{"formula": "Pd4Au5", "sg": "I4/mmm", "case": "(100) surface, 4.3 Å film", "xc": "r²SCAN", "theoretical band gap [eV]": 0.00}
{"formula": "Zn2SeTe", "sg": "P3m1", "case": "S substituting for Te (site 3 of 4), on 1 of 12 sublattice sites", "xc": "r²SCAN+rVV10", "substitution energy [eV]": -0.98}
{"formula": "V2Se3", "case": "neutral missing Se atom (site 3 of 3) in a sheet, 30-atom host supercell", "xc": "LDA", "work function [eV]": 5.13}
{"formula": "TaNbMo6", "sg": "P4/mmm", "case": "Hf substituting for Nb, on 1 of 4 sublattice sites", "xc": "HSEsol", "density of states within about 0.4 eV of the Fermi level [states/eV per atom]": 0.437}
{"formula": "IrBi3O7", "sg": "Cmcm", "case": "P substituting for Bi (4-fold site), on 1 of 12 sublattice sites", "xc": "HSE06", "remark": "doubtful: the cell's symmetry or starting geometry may have kept it from a lower structure", "density of states within about 0.4 eV of the Fermi level [states/eV per atom]": 0.237}
{"formula": "WInO4(0 1 0)", "sg": "P2_1/c", "case": "7.2 Å thin film", "xc": "PBEsol", "density of states within about 0.2 eV of the Fermi level [states/eV per atom]": 0.355}
{"formula": "Hf2Sn2PtSe10", "sg": "Cm", "xc": "rVV10", "volume [Å³ per atom]": 25.8}
{"formula": "NiCu2Zn3", "sg": "P-3m1", "case": "neutral Cu-on-Zn antisite defect (next to 7 Cu and 1 Ni), 36-atom host supercell", "xc": "HSE06", "density of states within about 0.4 eV of the Fermi level [states/eV per atom]": 0.271}
{"formula": "Cu3SbS4", "sg": "Pmn21", "case": "Sn substituting for Cu (site 2 of 2), 1 in 12", "xc": "PBEsol", "density of states within about 0.4 eV of the Fermi level [states/eV per atom]": 0.439}
{"formula": "Ti3C2O(0 1 0)", "sg": "C2/m", "case": "4.5 Å thin film", "xc": "HSE06", "remark": "doubtful: it includes the strain energy of another functional's geometry", "surface energy [J/m²]": 2.74}
{"formula": "α-MoO3", "sg": "Pnma", "case": "Ge substituting for Mo, 12.5% Ge doping", "xc": "r²SCAN+rVV10", "lattice constant a [Å]": 13.76, "lattice constant b [Å]": 3.668, "lattice constant c [Å]": 3.880, "mean distance from the doped site to its 4 nearest neighbours [Å]": 1.869, "change in volume per atom [%]": -1.005}
{"formula": "Ru6Al5P", "sg": "Immm", "case": "neutral Al-on-Ru antisite (next to 6 Al, 2 P and 6 Ru), 24-atom cell, from the pure elements", "xc": "optPBE-vdW", "remark": "doubtful: it includes the strain energy of another functional's geometry", "formation energy [eV]": 0.11}
{"formula": "Zr5S4", "sg": "I4/m", "xc": "r²SCAN", "formation energy [eV per atom]": -1.46}
{"formula": "AgPd2AuO4", "sg": "P2/m", "case": "neutral missing Pd atom (4-fold site), supercell size: 24 atoms, reference: pure elements", "xc": "BLYP", "remark": "doubtful: it includes the strain energy of another functional's geometry", "formation energy [eV]": 2.01}
{"formula": "V5Mo2", "sg": "C2/m", "xc": "PET-OMat-S (machine-learned potential)", "lowest optical phonon at the zone centre (negative if imaginary) [cm⁻¹]": 172.8}
{"formula": "InGa2AlP4(11-20)", "sg": "P3m1", "case": "5.9 Å thin film", "xc": "HSE06", "theoretical smallest direct gap [eV]": 1.876}
{"formula": "Zr3AlCN", "sg": "P-3m1", "xc": "HSEsol", "density of states within about 0.4 eV of the Fermi level [states/eV per atom]": 0.305}
{"formula": "La3Ru2", "sg": "R-3c", "case": "neutral H interstitial, 30-atom cell", "xc": "r²SCAN+SOC", "remark": "doubtful: the cells may differ in a second way, such as a distortion that only some of them made, so their differences needn't come from the stated change", "density of states within about 0.4 eV of the Fermi level [states/eV per atom]": 0.548}
{"formula": "BeZn4Se3Te2(1 0 0)", "sg": "Imm2", "case": "4.0 Å thin film", "xc": "PET-OMAD-S+D3(BJ) (machine-learned potential)", "surface energy [J/m²]": 0.55}
{"formula": "Ti8MoSi3C3", "sg": "P1", "case": "dopants on nearby sites", "xc": "HSE06", "density of states within about 0.4 eV of the Fermi level [states/eV per atom]": 0.393}
{"formula": "Ag4Al5", "sg": "C2/m", "case": "Mg substituting for Ag (next to 5 Ag and 7 Al), 1 in 12", "xc": "PBEsol", "remark": "doubtful", "substitution energy [eV]": 0.07}
{"formula": "Pd10ZnAg", "sg": "C2/m", "xc": "r²SCAN", "formation energy [eV per atom]": -0.13}
{"formula": "Pd3Ni5Ge4", "sg": "Pm", "case": "Cu substituting for Pd (site 1 of 3), on 1 of 6 sublattice sites", "xc": "r²SCAN", "substitution energy [eV]": 0.79}
{"formula": "Ti8C5", "sg": "R-3m", "case": "Gd substituting for Ti (3-fold site), on 1 of 16 sublattice sites", "xc": "PBEsol", "lattice constant a [Å]": 6.137, "lattice constant c [Å]": 14.88, "mean distance from the doped site to its 3 nearest neighbours [Å]": 2.381, "change in volume per atom [%]": 3.084}